Within a calculation of effective masses (r2SCAN on HSE06's structure, without spin-orbit coupling), Ga2Li3N3 (P6_3mc) (remark: or more) is found to have a largest principal effective mass of holes of 50 mₑ.
AlSc2Cu3O6 (R-3c) was studied in r2SCAN, where its largest principal effective mass of holes equals 6.74 mₑ, its splitting between the top two valence bands at the VBM equals 0.00 eV, its smallest separation ΔE_min to the next band for near-edge hole states equals 0.00 eV and its energy separation between the VBM and the opposite-spin valence band edge equals 0.00 eV.
Ta4K6O13 (P4/mmm) was studied in a calculation of effective masses (r2SCAN on HSE06's structure, without spin-orbit coupling) (remark: or more), where its largest principal effective mass of holes equals 50 mₑ.
Within r2SCAN+rVV10, Be6Mg2Te3Se5 (Pm) is found to have a largest principal effective mass of holes of 1.71 mₑ, a splitting between the top two valence bands at the VBM of 0.07 eV, a smallest separation ΔE_min to the next band for near-edge hole states of 0.04 eV and an energy separation between the VBM and the opposite-spin valence band edge of 0.00 eV.
Within r2SCAN, NaDyO2 (R-3m) is found to have a largest principal effective mass of holes of 4.11 mₑ, a splitting between the top two valence bands at the VBM of 0.00 eV, a smallest separation ΔE_min to the next band for near-edge hole states of 0.00 eV and an energy separation between the VBM and the opposite-spin valence band edge of 0.00 eV.
Within r2SCAN, Ni2Mg7CaO10 (C2/m) is found to have a largest principal effective mass of holes of 39.45 mₑ, a splitting between the top two valence bands at the VBM of 0.04 eV, a smallest separation ΔE_min to the next band for near-edge hole states of 0.00 eV and an energy separation between the VBM and the opposite-spin valence band edge of 0.00 eV.
AlGa2InO6 (Pna2_1) was studied in r2SCAN+rVV10, where its largest principal effective mass of holes equals 13.03 mₑ and its splitting between the top two valence bands at the VBM equals 0.07 eV.
Within r2SCAN+rVV10, Cs2PrTe2I (P-3m1) (remark: or more) is found to have a largest principal effective mass of holes of 50 mₑ.
Within r2SCAN, Mg3N2 (Ia-3) is found to have a largest principal effective mass of holes of 4.39 mₑ, a splitting between the top two valence bands at the VBM of 0.06 eV, a smallest separation ΔE_min to the next band for near-edge hole states of 0.00 eV and an energy separation between the VBM and the opposite-spin valence band edge of 0.00 eV.
Within r2SCAN+rVV10, MnMg4O5 (I4/m) (remark: or more) is found to have a largest principal effective mass of holes of 50 mₑ.
Within r2SCAN, Cu2SrGeSe4 (Ama2) is found to have a largest principal effective mass of holes of 3.90 mₑ, a splitting between the top two valence bands at the VBM of 0.42 eV, a smallest separation ΔE_min to the next band for near-edge hole states of 0.24 eV and an energy separation between the VBM and the opposite-spin valence band edge of 0.00 eV.
InAsO3 (Pnma) was studied in r2SCAN, where its largest principal effective mass of holes equals 4.22 mₑ, its splitting between the top two valence bands at the VBM equals 0.03 eV, its smallest separation ΔE_min to the next band for near-edge hole states equals 0.00 eV and its energy separation between the VBM and the opposite-spin valence band edge equals 0.00 eV.